Calculated properties

low-density non-crystalline InGaZnO4 (mass density 4.75 g/cm³), O atom (neighbours Ga at 1.85 Å (which has 4 O), Ga at 1.85 Å (4 O), Zn at 2.01 Å (3 O); 2.92 Å from the defect) at interstitial H (charge -1; as H on metal; nearest metals Zn at 1.7 Å, In at 2.2 Å, In at 2.2 Å, Ga at 2.9 Å and In at 3.3 Å)
functional: HSE06 ΔSCF on r2SCAN geometries
remark: not checked against measurements; a learned potential made the glass; usually not the lowest form at this charge; includes a lasting rearrangement of the glass; without the cell's charged background, about 0.2 eV higher per unit of positive charge
core-level O 1s binding-energy shift (relative to its element's mean in the defect-free film): -0.10 eV